Calculated properties

According to HSE06 on r²SCAN geometries, an O atom (bonded to 3 In at 2.08 to 2.14 Å) in amorphous InGaZnO4 (a-InGaZnO4) (defect-free, quenched sample 2) (remark: such values missed their lab check; a learned potential made the glass) has a quadrupole coupling C_Q of ¹⁷O of 5.21 MHz.
At the HSE06 on r²SCAN geometries level, an O atom (bonded to 2 In and 1 Ga; 3.85 Å from the defect) at interstitial H (charge +1; as a hydroxyl; nearest metals In at 2.4 Å, In at 2.8 Å, In at 2.8 Å, In at 2.9 Å and Ga at 3.0 Å) in amorphous InGaZnO_x (In/Ga/Zn molar ratio 4/1/1) (remark: such values missed their lab check; a learned potential made the glass) shows a quadrupole coupling C_Q of ¹⁷O of 6.18 MHz.
According to HSE06 on r²SCAN geometries, an O atom (neighbours Zn at 2.00 Å (which has 3 O), Zn at 2.02 Å (5 O), In at 2.06 Å (5 O), In at 2.14 Å (5 O); 2.75 Å from the defect) at an O vacancy holding one H (charge +1; as H on metal; the missing O was bonded to 3 In and 1 Zn; nearest metals Zn at 1.9 Å, In at 2.2 Å, In at 2.6 Å, In at 2.7 Å and Zn at 2.7 Å) in amorphous indium zinc oxide with an atomic In:Zn ratio of 1:1 (remark: such values missed their lab check; a learned potential made the glass) has a quadrupole coupling C_Q of ¹⁷O of -2.47 MHz and a field-gradient asymmetry η of 0.85.
At the HSE06 on r²SCAN geometries level, an O atom (bonded to 2 In and 1 Zn; to 2 In and 2 Zn without the defect; 2.43 Å from the defect) at an O vacancy holding one H (charge +1; as H on metal; the missing O was bonded to 4 In; nearest metals In at 1.9 Å, In at 2.3 Å, In at 2.3 Å, In at 2.4 Å and In at 3.8 Å) in amorphous In-Ga-Zn oxide (In:Ga:Zn = 5:1:6) (remark: such values missed their lab check; a learned potential made the glass) shows a quadrupole coupling C_Q of ¹⁷O of 5.03 MHz.
At the HSE06 on r²SCAN geometries level, an O atom (bonded to 3 Ga; 3.45 Å from the defect) at an O vacancy holding one H (charge +1; as H on metal; the missing O was bonded to 3 Ga; nearest metals Ga at 1.9 Å, Ga at 2.2 Å, Ga at 2.3 Å, Ga at 3.3 Å and Ga at 3.7 Å) in amorphous Ga2O3 (remark: such values missed their lab check; a learned potential made the glass) shows a quadrupole coupling C_Q of ¹⁷O of 6.60 MHz.
According to HSE06 on r²SCAN geometries, an O atom (bonded to 1 In, 2 Ga and 1 Zn; 2.93 Å from the defect) at an O vacancy (charge 0; the missing O was bonded to 1 In, 1 Ga and 1 Zn; nearest metals Ga at 1.4 Å, Zn at 1.6 Å, In at 2.4 Å, Ga at 3.1 Å and In at 3.4 Å) in amorphous InGaZnO_x (In/Ga/Zn molar ratio 1/3/2) (remark: such values missed their lab check; a learned potential made the glass) has a quadrupole coupling C_Q of ¹⁷O of 3.23 MHz.
According to LAK on r²SCAN geometries, an O atom (bonded to 3 In and 1 Zn; 3.68 Å from the defect) at interstitial H (charge -1; as H on metal; nearest metals Ga at 1.7 Å, Zn at 1.7 Å, In at 3.0 Å, Ga at 3.0 Å and In at 3.2 Å) in amorphous InGaZnO_x (In/Ga/Zn molar ratio 2/2/1) (remark: such values missed their lab check; a learned potential made the glass; usually not the lowest form at this charge; includes a lasting rearrangement of the glass) has a quadrupole coupling C_Q of ¹⁷O of -1.95 MHz.
At the LAK on r²SCAN geometries level, an O atom (bonded to 1 In and 2 Ga; 3.13 Å from the defect) at an O vacancy holding one H (charge +1; as H on metal; the missing O was bonded to 3 In and 1 Ga; nearest metals In at 1.9 Å, In at 2.5 Å, In at 2.6 Å, Ga at 2.7 Å and Zn at 3.0 Å) in amorphous InGaZnO_x (In/Ga/Zn molar ratio 1/2/1) (remark: such values missed their lab check; a learned potential made the glass; includes a lasting rearrangement of the glass) shows a quadrupole coupling C_Q of ¹⁷O of 4.98 MHz.
At the HSE06 on r²SCAN geometries level, an O atom (bonded to 3 Ga; 2.79 Å from the defect) at an O vacancy (charge +2; the missing O was bonded to 1 In and 2 Ga; nearest metals In at 2.2 Å, Ga at 2.2 Å, Ga at 2.3 Å, In at 3.4 Å and Zn at 3.4 Å) in amorphous InGaZnO_x (In/Ga/Zn molar ratio 2/3/1) (remark: such values missed their lab check; a learned potential made the glass) shows a quadrupole coupling C_Q of ¹⁷O of 5.24 MHz.
According to HSE06 on r²SCAN geometries, an O atom (bonded to 2 In and 2 Zn; 3.44 Å from the defect) at an O vacancy (charge 0; the missing O was bonded to 3 In and 1 Zn; nearest metals Zn at 1.6 Å, In at 2.0 Å, In at 2.2 Å, In at 2.4 Å and In at 3.6 Å) in amorphous InGaZnO_x (In/Ga/Zn molar ratio 5/1/3) (remark: such values missed their lab check; a learned potential made the glass; it may ionize in a larger cell) has a quadrupole coupling C_Q of ¹⁷O of 3.33 MHz.
At the LAK on r²SCAN geometries level, an O atom (bonded to 3 In and 1 Ga; to 2 In and 1 Ga without the defect; 3.59 Å from the defect) at interstitial H (charge +1; as a hydroxyl; nearest metals Ga at 2.3 Å, In at 2.6 Å, In at 2.8 Å, In at 3.0 Å and In at 3.0 Å) in amorphous indium gallium oxide with an atomic In:Ga ratio of 3:1 (remark: such values missed their lab check; a learned potential made the glass; the sign means little, as η is near 1) shows a quadrupole coupling C_Q of ¹⁷O of 2.52 MHz.
According to LAK on r²SCAN geometries, an O atom (bonded to 3 In and 1 Ga; 3.77 Å from the defect) at an O vacancy holding two H (charge +2; as one H on metal and a hydroxyl; the missing O was bonded to 3 In and 1 Ga; nearest metals Ga at 1.8 Å, In at 2.3 Å, In at 2.5 Å, In at 2.5 Å and Ga at 3.6 Å) in amorphous InGaZnO_x (In/Ga/Zn molar ratio 2/1/2) (remark: such values missed their lab check; a learned potential made the glass; the sign means little, as η is near 1) has a quadrupole coupling C_Q of ¹⁷O of -2.27 MHz.
At the r²SCAN level, an O atom (bonded to 1 Ga and 2 Zn; 3.08 Å from the defect) at an O vacancy (charge +2; the missing O was bonded to 2 Ga and 1 Zn; nearest metals Zn at 2.6 Å, Ga at 2.9 Å, Ga at 3.0 Å, Ga at 3.1 Å and Ga at 3.2 Å) in amorphous gallium zinc oxide with an atomic Ga:Zn ratio of 2:1 (remark: such values missed their lab check; a learned potential made the glass; the sign means little, as η is near 1) shows a quadrupole coupling C_Q of ¹⁷O of 4.79 MHz and a field-gradient asymmetry η of 0.97.
At the LAK on r²SCAN geometries level, an O atom (bonded to 2 In and 1 Ga; 3.82 Å from the defect) at an O vacancy holding one H (charge -1; as H on metal; the missing O was bonded to 2 In and 1 Zn; nearest metals In at 1.6 Å, In at 2.1 Å, In at 2.2 Å, Zn at 2.6 Å and Zn at 3.1 Å) in amorphous InGaZnO_x (In/Ga/Zn molar ratio 3/1/1) (remark: such values missed their lab check; a learned potential made the glass; it may ionize in a larger cell; metals trap two of the electrons, and in HSE06 such forms are almost never as stable as charge +1) shows a quadrupole coupling C_Q of ¹⁷O of 4.92 MHz.
According to HSE06 on r²SCAN geometries, an O atom (bonded to 1 In and 2 Ga; 2.64 Å from the defect) at an O vacancy holding two H (charge 0; as two H on metals; the missing O was bonded to 1 In and 2 Ga; nearest metals Ga at 1.9 Å, Ga at 2.0 Å, In at 2.2 Å, In at 3.5 Å and Ga at 3.7 Å) in amorphous indium gallium oxide with an atomic In:Ga ratio of 1:1 (remark: such values missed their lab check; a learned potential made the glass) has a quadrupole coupling C_Q of ¹⁷O of 4.42 MHz.
At the LAK on r²SCAN geometries level, an O atom (bonded to 2 Ga and 1 Zn; 3.10 Å from the defect) at an O vacancy holding two H (charge 0; as two H on metals; the missing O was bonded to 2 Ga and 2 Zn; nearest metals Ga at 1.9 Å, Zn at 2.3 Å, Zn at 2.7 Å, Zn at 3.0 Å and Ga at 3.0 Å) in amorphous gallium zinc oxide with an atomic Ga:Zn ratio of 1:1 (remark: such values missed their lab check; a learned potential made the glass) shows a quadrupole coupling C_Q of ¹⁷O of 5.83 MHz.
At the HSE06 on r²SCAN geometries level, an O atom (bonded to 4 In; 3.89 Å from the defect) at an O vacancy (charge 0; the missing O was bonded to 3 In; nearest metals In at 1.7 Å, In at 1.8 Å, In at 2.8 Å, In at 3.3 Å and In at 3.7 Å) in amorphous indium zinc oxide with an atomic In:Zn ratio of 2:1 (remark: such values missed their lab check; a learned potential made the glass) shows a quadrupole coupling C_Q of ¹⁷O of -3.22 MHz.
At the r²SCAN level, an O atom (bonded to 1 Ga and 2 Zn at 1.79 to 1.95 Å) in amorphous InGaZnO_x (In/Ga/Zn molar ratio 1/1/4) (defect-free, quenched sample 4) (remark: such values missed their lab check; a learned potential made the glass; the sign means little, as η is near 1) shows a quadrupole coupling C_Q of ¹⁷O of 3.78 MHz and a field-gradient asymmetry η of 0.96.
At the HSE06 on r²SCAN geometries level, an O atom (bonded to 4 Zn; 3.43 Å from the defect) at interstitial H (charge -1; as H on metal; nearest metals Zn at 1.6 Å, Zn at 1.7 Å, Zn at 2.4 Å, Zn at 2.6 Å and Zn at 3.1 Å) in amorphous indium zinc oxide with an atomic In:Zn ratio of 1:5 (remark: such values missed their lab check; a learned potential made the glass; usually not the lowest form at this charge) shows a quadrupole coupling C_Q of ¹⁷O of -2.38 MHz.
At the HSE06 on r²SCAN geometries level, an O atom (bonded to 4 In at 2.15 to 2.27 Å) in amorphous InGaZnO_x (In/Ga/Zn molar ratio 2/1/1) (defect-free, quenched sample 7) (remark: such values missed their lab check; a learned potential made the glass) shows a quadrupole coupling C_Q of ¹⁷O of -3.14 MHz.
According to HSE06 on r²SCAN geometries, an O atom (bonded to 3 In and 1 Ga; 2.96 Å from the defect) at an O vacancy holding one H (charge +1; as H on metal; the missing O was bonded to 3 In and 1 Zn; nearest metals Zn at 1.9 Å, In at 2.2 Å, In at 2.3 Å, In at 2.7 Å and Zn at 3.6 Å) in amorphous InGaZnO_x (In/Ga/Zn molar ratio 1/1/2) (remark: such values missed their lab check; a learned potential made the glass; includes a lasting rearrangement of the glass) has a quadrupole coupling C_Q of ¹⁷O of 2.09 MHz.
According to r²SCAN, an O atom (bonded to 1 In, 1 Ga and 1 Zn; 2.78 Å from the defect) at interstitial H (charge -1; as a hydroxyl; nearest metals Zn at 2.3 Å, Ga at 2.3 Å, Zn at 2.6 Å, Zn at 2.7 Å and In at 2.7 Å) in amorphous InGaZnO_x (In/Ga/Zn molar ratio 4/2/3) (remark: such values missed their lab check; a learned potential made the glass; metals trap two of the electrons, and in HSE06 such forms are almost never as stable as charge +1) has a quadrupole coupling C_Q of ¹⁷O of 4.83 MHz and a field-gradient asymmetry η of 0.24.
At the r²SCAN level, an O atom (bonded to 2 Ga and 1 Zn; 2.87 Å from the defect) at interstitial H (charge -1; as H on metal; nearest metals Zn at 1.6 Å, Zn at 1.8 Å, Zn at 1.9 Å, Zn at 3.3 Å and Zn at 3.4 Å) in amorphous gallium zinc oxide with an atomic Ga:Zn ratio of 1:5 (remark: such values missed their lab check; a learned potential made the glass; usually not the lowest form at this charge; the sign means little, as η is near 1) shows a quadrupole coupling C_Q of ¹⁷O of -4.47 MHz and a field-gradient asymmetry η of 0.95.
According to HSE06 on r²SCAN geometries, an O atom (bonded to 3 In at 2.08 to 2.22 Å) in amorphous In2O3 (defect-free, quenched sample 4) (remark: such values missed their lab check; a learned potential made the glass) has a quadrupole coupling C_Q of ¹⁷O of 4.39 MHz.